crystal & space group & functional & density of states within about 0.4 eV of the Fermi level [states/eV per atom] \\
\hline
monoclinic HfNiSi4 & C2/m & HSEsol+SOC & 0.268 \\